Computed values

crystal; space group; theory; CIELAB lightness L*; a* (CIELAB colour); CIELAB yellow-blue coordinate b*; C*_ab
Sr2Ag3ZnAl4; P-4m2; r2SCAN meta-GGA; 87; -5; 9; 11
HfNbCAs; P6_3mc; r2SCAN meta-GGA; 74; 3; 5; 6
LaMg3Zn; P2_1/m; r2SCAN meta-GGA; 86; -1; 3; 3
Mg4In5Sn2; P2/m; r2SCAN meta-GGA; 93; 0.00; 5; 5
Sr4CdTl3; I4/mmm; r2SCAN meta-GGA; 81; 7; -3; 8
Ca2Mg3Zn; R-3m; r2SCAN meta-GGA; 92; -3; 15; 15
Mg8Pt2Ga; C2/m; r2SCAN meta-GGA; 89; -1; 5; 5
ZrWB2; Amm2; r2SCAN meta-GGA; 78; 0.00; 7; 7
TiSnS4; C2/m; r²SCAN+rVV10; 65; 0.00; 11; 11
LaRhPdIn; P-6m2; r2SCAN meta-GGA; 76; 1; -1; 2
NiPS; Pmn2_1; r2SCAN meta-GGA; 70; -2; -7; 7
Zr2Ni4GaSb; P-3m1; r2SCAN meta-GGA; 75; -1; -3; 3
HfRhPtIn; I-4m2; r2SCAN meta-GGA; 79; -4; 6; 8
Sc6PtSn2; P-62m; r2SCAN meta-GGA; 70; -1; 2; 2
CrFe; P4/nmm; r2SCAN meta-GGA; 80; 1; 2; 2
PrAgAl2; R-3m; r2SCAN meta-GGA; 79; -1; -1; 2
Ca2Ru12P7; P-6; r2SCAN meta-GGA; 78; 1; 3; 3
LaNiAgGa2; P4/nmm; r2SCAN meta-GGA; 80; 4; 9; 10
Ag5Au4Sn; C2/m; r2SCAN meta-GGA; 89; 0.00; 10; 10
TiFe6Sn6; P6/mmm; r2SCAN meta-GGA; 78; 4; 4; 6
Zr6RuIr; I4/mmm; r2SCAN meta-GGA; 81; -1; 3; 4
TlInBi; P-6m2; r²SCAN+rVV10; 85; 1; -8; 8
KNpB12; Fm-3m; r2SCAN meta-GGA; 63; -5; -2; 6
Ca2Pt4CuAs3; P-4m2; r2SCAN meta-GGA; 74; 1; 1; 2